Calculated properties

formula	case	functional	remark	relative weight of the specified vibration in the band [%]
amorphous SiO2 with 4.1 OH per nm²	band of the bend of OH bonded to Si (the 3rd highest in wavenumber of 4 such; one mode per cell) at the reacting site after the step O-H* + O-MoCl4* → (O)2MoCl3* + HCl (earlier: MoCl5 binds at O-H and loses Cl as HCl), 1.5 nm² cell	r2SCAN+rVV10	one small patch, and a learned potential made the glass; the product may have lower forms	65